orthorhombic HoAlO$_3$ by a model fitted to full electron-phonon transport (PBEsol, on bands fitted to HSE06's) => best power factor with electrons, as a mean over directions, by a model fitted to full matrix elements 3.6 μW/(cm K²)
Bi2OSe2 (P4/nmm) by a model fitted to full electron-phonon transport (PBEsol, on bands fitted to HSE06's, with spin-orbit coupling) => best power factor with electrons, as a mean over directions, by a model fitted to full matrix elements 31 μW/(cm K²)
CdZnS2 (P-4m2) by a model fitted to full electron-phonon transport (PBEsol, on bands fitted to HSE06's) => best power factor with electrons, as a mean over directions, by a model fitted to full matrix elements 3.8 μW/(cm K²)
SnGe$_2$O$_6$ (P4$_2$/mnm), carriers: electrons by a model fitted to full electron-phonon transport (PBEsol, on bands fitted to HSE06's) => best power factor with electrons, as a mean over directions, by a model fitted to full matrix elements 5.2 μW/(cm K²)